DFT results

r2SCAN shifted to the HSE06 gap run on CaS₄Sc₂ (space group #63) finished: refractive index at long wavelengths = 2.55, electronic permittivity = 6.50, refractive index at 589 nm = 2.77, birefringence at long wavelengths = 0.028, birefringence at 589 nm = 0.055, onset of direct absorption at 1 per μm = 2.47 eV
r²SCAN run on Fe₅Ti₆ (space group #71) finished: interband ε2 (0.5 eV) = 15, interband ε2 (0.75 eV) = 12, interband ε2 (1 eV) = 15, interband ε2 (1.25 eV) = 21, interband ε2 (1.5 eV) = 27, interband ε2 (2 eV) = 33
r2SCAN+rVV10 run on C₂₀H₁₂Cd₃N₁₄S₆ (space group #2) finished: mean electron mass = 30.00 m_e
r²SCAN run on Ag₃Ba₂Mg₅ (space group #72) finished: mean Bader basin volume (Ba) = 31.0 Å³, mean Bader basin volume (Mg) = 16.9 Å³, mean Bader basin volume (Ag) = 44.7 Å³
r²SCAN run on GeIrSc (space group #189) finished: states at the Fermi level = 0.28 per eV per atom
r²SCAN run on CeCs₂O₈P₂ (space group #164) finished: electrons per atom (filled shells, P 3p) = 1.0, band centre from the valence band top (filled shells, P 3p) = -4.51 eV, electrons per atom (filled shells, O 2p) = 4.9, band centre from the valence band top (filled shells, O 2p) = -2.21 eV
r²SCAN run on Ca₃Ga₃Ir₂ (space group #62) finished: shear modulus = 26.4 GPa, Young's modulus = 70.7 GPa, Poisson ratio = 0.34, density = 6.82 g/cm³, hydrostatic bulk modulus = 71.6 GPa, universal anisotropy index = 0.22
r²SCAN run on Au₂K₂ORb₂ (space group #71) finished: energy of formation = -0.6 eV/atom